Computed values

According to DFT (r2SCAN), Bi2O3 [I213] has a mass per unit volume of 6.67 g cm⁻³, a formation energy with respect to competing phases of 257 meV per atom and a cohesive energy of 3.64 eV/atom. In experiments on Bi2O3 (P21/c), the cohesive energy is 3.61 eV per atom (heats of formation). In experiments on Bi2O3 (α (bismite), P21/c), the density is 9.371 g/cm³ (298 K, X-ray density).
At the OFR2 level, Mn2Al [I4/mmm] shows an E_f of -0.24 eV/atom.
According to DFT (r2SCAN), RbKBa5MgFe4W2O19 [P63mc] has a K_0 of 100 GPa.
According to the learned potential PET-MAD, at its own relaxed structure and not DFT's, Nb7Ge8 [C2] has a volume after relaxation with a machine learning potential of 16.72 Å³ per atom, a MLIP formation energy (MLIP-relaxed structures) of -0.244 eV/atom and a formation energy with respect to competing phases, with relaxations and energies from the same ML interatomic potential of 187 meV per atom.